First-principles data

cubic UB3H12 (No. 226)
functional: r2SCAN
1s-projected electron count per H site in the occupied bands: 0.9
centroid of the occupied H 1s PDOS (E_VBM = 0): -6.00 eV